When an H atom (neighbours Zn at 1.66 Å (which has 4 O), In at 1.87 Å (4 O); nearest O at 2.50 and 2.51 Å) at interstitial H (charge -1; as H on metal; nearest metals Zn at 1.7 Å, In at 1.9 Å, Zn at 3.0 Å, Ga at 3.3 Å and Ga at 3.5 Å) in low-density a-InGaZnO4 (ρ = 5.53 g/cm³) is calculated with r²SCAN (remark: such values missed their lab check, which had only other elements; a learned potential made the glass; usually not the lowest form at this charge), the ²H NMR quadrupolar coupling parameter C_Q is 0.064 MHz and the electric-field-gradient (EFG) asymmetry η is 0.37.